First-principles data

Q: What does PET-MAD-S 1.6 (machine-learned potential) give for rhombohedral Zn2Mg2SeTe3 (R3m, No. 160) (under uniaxial strain of +1% in the [11-20] direction) (remark: without LO-TO splitting)?
A: The ω_max(Γ) is 297 cm⁻¹.